Relaxed structures from a DFT study of a Si vacancy near the interface of Si2N2O on Si(001)

They can include metastable forms and reference structures, such as a clean host or a free molecule. Learned potentials proposed many of the starting structures, and made any amorphous part.

A periodic cell (H16N100O50Si321, charge -3, net moment 1 μB), relaxed in HSE06:
487
Lattice="11.5491 11.5491 0 -11.5491 11.5491 0 -0.0578 0.2343 28.0609" pbc="T T T"
O -4.19 7.482 0.088
O 7.349 7.491 0.106
N -0.226 0.227 0.164
N -0.214 11.764 0.163
N -8.042 14.868 0.364
N 3.512 14.874 0.371
Si -2.038 3.904 0.721
Si -4.996 11.488 0.677
Si 6.544 11.5 0.674
Si -2.036 15.447 0.734
Si -5.649 7.625 0.853
Si 5.885 7.633 0.863
Si 1.367 7.765 0.903
Si -10.175 11.883 0.891
Si 1.385 11.88 0.891
Si -6.45 15.232 0.941
Si 5.108 15.239 0.939
Si 1.373 19.312 0.908
Si -1.069 7.804 1.017
Si -1.834 11.644 0.98
Si 9.702 11.65 0.976
Si -1.066 19.352 1.014
Si 2.08 4.017 1.127
Si 2.087 15.564 1.145
Si -9.654 9.808 2.041
Si 1.898 9.806 2.041
Si -1.919 5.861 2.092
Si -5.582 9.642 2.094
Si 5.963 9.651 2.096
Si -5.732 13.35 2.126
Si 5.82 13.357 2.127
Si -1.92 17.411 2.094
Si 5.587 5.709 2.191
Si 5.595 17.26 2.191
Si -2.017 2.059 2.255
Si -1.785 9.679 2.263
Si -2.012 13.601 2.261
Si -1.789 21.23 2.256
Si 1.674 2.088 2.409
Si 1.924 5.976 2.36
Si 1.677 13.631 2.415
Si 1.927 17.526 2.368
Si -7.648 9.759 3.375
Si 3.899 9.761 3.378
Si -3.899 5.813 3.454
Si -7.744 13.462 3.49
Si 3.808 13.464 3.493
Si -3.905 17.362 3.452
Si -0.067 5.774 3.603
Si -3.761 9.619 3.572
Si 7.786 9.621 3.569
Si 0.099 9.751 3.623
Si -3.917 13.538 3.6
Si 7.634 13.541 3.601
Si -0.069 17.325 3.605
Si 0.094 21.299 3.62
Si -0.184 2.043 3.746
Si 3.825 5.93 3.69
Si 3.832 17.481 3.691
Si -0.181 13.591 3.751
Si -3.874 3.94 4.906
Si 3.833 3.881 4.869
Si -3.863 7.706 4.916
Si -0.011 7.767 4.918
Si -7.683 7.901 4.914
Si 3.863 7.899 4.914
Si -7.722 11.592 4.889
Si -3.85 11.581 4.917
Si 3.828 11.593 4.892
Si 7.7 11.581 4.916
Si 3.835 15.432 4.87
Si -3.875 15.488 4.904
Si -3.868 19.256 4.913
Si -0.016 19.317 4.92
Si -0.035 0.077 5.017
Si -0.034 11.625 5.022
Si -0.069 3.947 5.055
Si -0.069 15.498 5.057
Si -2.003 3.94 6.344
Si 1.931 3.897 6.276
Si -5.781 7.806 6.299
Si -1.941 7.755 6.297
Si 1.924 7.789 6.276
Si 5.764 7.807 6.298
Si -9.623 11.621 6.301
Si -5.793 11.612 6.259
Si -1.97 11.598 6.341
Si 1.927 11.623 6.305
Si 5.757 11.611 6.259
Si 9.58 11.597 6.339
Si 1.932 15.447 6.277
Si -5.807 15.489 6.252
Si -2.005 15.49 6.343
Si 5.744 15.488 6.252
Si -1.947 19.302 6.298
Si 1.924 19.338 6.273
Si 1.939 5.83 7.617
Si 5.729 5.848 7.637
Si -5.79 13.562 7.612
Si 5.758 13.56 7.611
Si 1.938 17.383 7.616
Si 5.734 17.396 7.637
Si -1.958 5.85 7.69
Si -9.653 9.7 7.661
Si -5.789 9.726 7.667
Si -1.972 9.678 7.69
Si 1.897 9.701 7.663
Si 5.757 9.724 7.668
Si 9.573 9.677 7.69
Si -9.627 13.548 7.656
Si -1.969 13.549 7.672
Si 9.579 13.546 7.671
Si 1.923 13.551 7.659
Si -1.967 17.397 7.694
Si -0.02 2.004 9
Si -3.898 5.844 9.021
Si 0.01 5.808 8.988
Si 3.822 5.826 9.02
Si -7.722 9.718 9.024
Si -0.021 9.696 9.027
Si 3.827 9.721 9.028
Si -7.703 13.578 8.998
Si -3.896 13.562 9.018
Si -0.02 13.555 9.002
Si 3.847 13.577 8.999
Si 7.652 13.554 9.016
Si -3.908 17.395 9.028
Si 0.007 17.357 8.984
Si 3.823 17.374 9.017
Si -0.023 21.241 9.025
Si -3.895 9.725 9.057
Si 7.653 9.721 9.058
Si 0.007 7.728 10.331
Si 3.82 7.762 10.342
Si -0.001 19.274 10.331
Si 3.823 19.31 10.34
Si -0.023 0.095 10.367
Si -0.008 3.903 10.401
Si -3.908 7.769 10.362
Si 7.633 7.77 10.372
Si -0.017 11.649 10.37
Si -7.715 11.679 10.369
Si -3.889 11.671 10.41
Si 3.832 11.682 10.374
Si 7.645 11.665 10.413
Si -7.736 15.459 10.422
Si -3.9 15.465 10.41
Si -0.01 15.459 10.399
Si 3.815 15.463 10.419
Si 7.66 15.462 10.399
Si -1.939 7.739 11.637
Si -1.943 19.283 11.647
Si -5.831 7.734 11.718
Si 5.71 7.745 11.726
Si 1.915 7.774 11.708
Si -9.641 11.715 11.724
Si -1.938 11.66 11.731
Si 1.91 11.717 11.732
Si 9.603 11.653 11.725
Si 1.913 19.308 11.702
Si -1.947 3.894 11.755
Si 1.891 3.908 11.82
Si -5.823 11.684 11.774
Si 5.718 11.68 11.787
Si -5.821 15.445 11.8
Si 1.89 15.448 11.816
Si 5.741 15.443 11.78
Si -1.951 15.455 11.752
Si -1.982 5.861 13.045
Si -9.647 9.745 12.958
Si -5.848 9.688 12.996
Si -1.899 9.663 12.957
Si 5.649 9.688 13.023
Si 1.913 9.752 12.974
Si -1.938 21.211 12.96
Si 1.914 5.879 13.122
Si -5.829 17.38 13.127
Si -1.987 17.412 13.067
Si 1.915 17.418 13.122
Si 5.734 17.368 13.119
Si -1.892 13.55 13.164
Si 9.641 13.528 13.17
Si 5.712 13.583 13.244
Si -9.667 13.547 13.261
Si -5.831 13.565 13.255
Si 1.891 13.556 13.265
Si -3.865 9.563 14.203
Si 7.644 9.565 14.209
Si -7.778 9.696 14.342
Si 0.015 9.876 14.305
Si -0.005 21.373 14.286
Si -0.075 6.006 14.377
Si 3.743 9.758 14.412
Si -0.065 17.533 14.399
Si -3.879 5.793 14.459
Si 3.832 5.835 14.536
Si -3.811 13.502 14.519
Si 7.723 13.499 14.524
Si 3.84 17.336 14.525
Si -3.894 17.351 14.472
Si -0.051 2.033 14.676
Si -7.763 13.539 14.705
Si 3.801 13.493 14.696
Si -0.047 13.565 14.679
Si 0 8.013 15.646
Si -3.836 11.385 15.598
Si 7.618 11.382 15.608
Si -3.943 7.769 15.724
Si 7.56 7.779 15.738
Si 3.771 19.348 15.723
Si -0.036 19.542 15.67
Si -0.023 4.178 15.815
Si 3.689 7.831 15.765
Si -0.015 15.713 15.84
Si -3.736 3.913 15.896
Si -7.743 11.44 15.908
Si -3.761 15.456 15.897
Si -0.113 23.041 15.946
Si 0.059 11.529 15.975
Si 3.587 11.489 15.991
Si 3.78 4 16.082
Si 3.785 15.512 16.081
Si -1.977 8.27 16.87
Si -5.675 10.703 16.883
Si 5.74 10.729 16.851
Si -2.018 19.782 16.904
Si -5.89 8.185 17.046
Si 5.593 8.205 17.053
Si 1.842 19.386 17.085
Si 1.772 7.866 17.186
Si 9.344 11.126 17.159
Si -2.082 11.159 17.153
Si -5.68 15.222 17.234
Si 5.887 15.206 17.214
Si -1.815 4.472 17.305
Si 1.746 4.593 17.316
Si -9.711 11.093 17.269
Si -1.839 15.987 17.297
Si 1.765 16.117 17.352
N 1.577 6.206 17.972
N -2.428 9.629 18.024
N 9.097 9.598 18.047
O -2.248 12.579 18.015
O 9.292 12.556 18.005
N 1.671 17.813 18.027
N 1.905 20.975 17.978
N 1.727 9.24 18.093
N 6.097 13.739 18.245
H -1.527 3.395 18.273
N -5.472 13.748 18.269
H -1.539 14.925 18.277
O 1.438 3.413 18.437
Si -1.73 6.665 18.444
O -6.213 7.261 18.409
O 5.33 7.275 18.415
O 1.417 14.959 18.491
Si -1.79 18.143 18.454
N -9.6 12.179 18.622
N -5.282 16.247 18.62
N 6.307 16.231 18.611
Si 6.136 12.032 18.709
Si -5.389 12.055 18.724
N 1.67 12.044 18.931
N -3.262 7.193 19.067
N -3.293 18.718 19.081
Si 1.379 10.305 19.287
Si 1.72 2.185 19.437
Si 5.422 5.98 19.41
Si 5.506 17.52 19.399
Si -3.219 8.885 19.453
Si 8.286 8.858 19.471
Si -2.711 13.037 19.486
Si 8.837 12.997 19.485
Si 1.634 13.671 19.482
Si -4.955 14.831 19.523
Si 6.636 14.799 19.493
Si 1.111 6.541 19.645
N -0.481 7.197 19.59
N -6.68 11.22 19.602
N 4.858 11.241 19.623
N -0.528 18.596 19.633
Si -8.217 11.911 19.725
Si 3.291 11.877 19.737
Si 1.113 18.097 19.674
Si 1.673 21 19.684
H -3.604 6.708 19.889
O -4.716 9.4 19.914
O 6.81 9.395 19.936
N -4.049 12.039 19.876
N 7.487 12.021 19.867
N 3.335 13.609 19.87
H -3.705 18.223 19.866
N 4.031 5.143 19.954
N -8.185 13.618 19.98
N -3.346 14.582 19.983
N 8.234 14.556 19.967
N 4.099 16.688 19.958
O 0.101 21.199 20.047
O 0.014 9.913 20.094
N 2.117 19.448 20.331
N 2.382 7.402 20.399
O 10.103 12.703 20.45
O -1.449 12.77 20.466
N 2.581 10.534 20.6
N -8.995 10.612 20.613
Si 4.09 14.954 20.586
N 1.165 5.227 20.726
Si -0.636 8.541 20.663
Si -6.019 10.015 20.733
Si 5.482 10.001 20.749
Si -7.492 15.054 20.663
Si -0.702 19.947 20.712
O -5.283 6.463 20.813
O 6.23 6.456 20.815
O 5.677 14.657 20.812
N 1.343 16.868 20.789
N -2.288 8.835 20.912
O -5.891 14.709 20.851
N -2.316 20.347 20.929
N 0.815 2.43 20.958
N 0.779 14.064 21.002
Si 2.832 5.693 21.129
Si 3.01 17.016 21.219
N -6.805 8.59 21.422
N 4.746 8.592 21.486
Si -0.702 2.046 21.586
Si -4.05 11.885 21.587
Si 7.478 11.869 21.581
Si -0.736 13.65 21.628
Si -3.156 14.816 21.694
Si 8.432 14.79 21.677
O -1.511 3.465 21.793
Si 1.335 3.906 21.754
Si 3.077 8.078 21.787
O -1.55 15.066 21.831
N 3.068 15.417 21.845
Si 1.348 15.465 21.799
Si 3.094 19.671 21.787
N 3.012 3.982 21.855
N -5.513 11.126 21.988
N 6.02 11.12 21.995
H -3.863 4.408 22.13
Si -5.627 7.447 22.085
Si 5.896 7.427 22.104
O 0.001 8.251 22.143
Si 2.414 10.728 22.241
H -3.913 15.97 22.156
O -0.04 19.713 22.185
Si -9.117 10.755 22.283
N -2.838 10.979 22.349
N 8.693 10.961 22.342
Si -2.84 9.292 22.453
Si 8.677 9.277 22.472
N -3.52 13.312 22.498
N 8.029 13.3 22.483
N 3.089 18.12 22.496
N 3.03 6.555 22.613
N 7.187 8.432 22.745
N -4.359 8.467 22.714
O -10.466 11.393 22.846
O 1.082 11.426 22.813
O -7.924 11.677 22.771
O 3.596 11.665 22.78
N -8.957 9.228 22.98
N 2.561 9.222 22.963
N -0.801 1.388 23.206
Si -6.399 11.847 23.231
Si 5.12 11.834 23.228
N -0.804 12.972 23.233
H -5.519 14.085 23.336
H 6.035 14.057 23.329
N 0.788 4.213 23.447
Si 9.131 12.25 23.394
Si -2.415 12.264 23.411
N 5.168 13.547 23.391
N -6.369 13.55 23.41
N -6.153 6.394 23.466
N 5.392 6.362 23.481
N 0.822 15.835 23.455
H -4.749 8.824 23.585
H 6.786 8.796 23.608
Si -0.418 8.068 23.697
Si -0.455 19.619 23.746
Si 0.811 1.065 23.875
O -3.591 6.06 23.863
N -0.997 6.492 23.913
N -1.798 9.116 23.896
Si 0.821 12.617 23.87
O -3.591 17.587 23.895
N -1.811 20.678 23.912
Si 3.775 5.929 23.994
N -9.341 13.634 23.963
N 2.199 13.675 23.957
Si 3.788 17.516 23.975
N -1.017 18.047 23.976
Si -7.673 14.127 24.301
Si 3.876 14.142 24.284
Si -0.219 5.093 24.419
N 3.508 15.856 24.425
N 3.504 4.269 24.459
Si -0.223 16.654 24.451
Si 1.895 3.644 24.641
Si -5.007 5.981 24.611
Si 2.202 9.326 24.608
Si -5.02 17.51 24.625
Si 2.201 20.889 24.631
Si 1.904 15.223 24.664
Si -2.319 5.955 24.809
N 0.888 8.189 24.832
N -6.113 11.333 24.83
N 5.413 11.341 24.836
N 0.88 19.759 24.846
H -9.76 10.677 24.943
H 1.78 10.66 24.933
N -3.009 11.564 24.913
N 8.527 11.569 24.908
Si -2.336 17.482 24.856
N -1.674 4.366 25.025
N -1.658 15.899 25.049
H -6.341 10.4 25.144
H 5.155 10.417 25.157
Si -2.319 10.027 25.259
Si 9.206 10.035 25.274
O -4.985 16.02 25.268
O 6.557 16.043 25.255
O -10.992 12.242 25.441
O 0.576 12.256 25.442
N 3.207 18.325 25.4
N 3.223 6.727 25.458
O -8.085 9.283 25.729
O 3.465 9.26 25.71
O -5.097 7.133 25.766
O 6.442 7.107 25.789
N 0.656 5.534 25.885
Si 1.522 6.968 25.868
N 0.667 17.091 25.905
Si 1.514 18.533 25.875
N -7.419 13.596 25.977
N 4.128 13.628 25.964
O -3.443 9.196 26.106
O 8.091 9.183 26.112
Si -6.117 12.514 26.069
Si 5.424 12.531 26.061
N 6.87 13.511 26.143
O -2.619 6.697 26.228
N -4.672 13.494 26.16
N 1.636 3.231 26.327
O -1.12 10.481 26.273
N -1.744 13.278 26.339
N 9.794 13.294 26.327
N 1.648 14.801 26.336
O -2.633 18.226 26.271
O -1.148 22.04 26.292
Si -1.782 3.442 26.446
Si -3.278 12.518 26.374
Si 8.261 12.534 26.363
Si -0.559 12.014 26.532
Si 10.971 12.025 26.534
Si -1.772 14.97 26.466
Si -3.83 7.715 26.593
Si 3.549 7.924 26.646
Si -4.657 15.158 26.618
Si 6.887 15.175 26.606
Si -3.847 19.254 26.609
Si 3.555 19.483 26.641
Si -8.607 13.976 27.138
Si 2.95 13.986 27.142
Si 0.803 4.412 27.239
Si 0.807 15.968 27.264
N -3.169 3.883 27.376
N 1.978 7.683 27.39
N -3.161 15.414 27.388
N 1.997 19.221 27.392
O -6.086 11.656 27.468
O 5.447 11.691 27.47
O -5.739 15.753 27.619
O 5.801 15.764 27.606
N -0.752 3.975 27.701
O -6.834 8.004 27.73
O 4.699 8.027 27.748
H -1.539 8.174 27.669
N -0.743 15.513 27.718
H -1.529 19.722 27.665
O -9.149 12.564 27.797
O 2.406 12.573 27.794
N -3.397 11.832 28.015
N 8.142 11.846 28.006
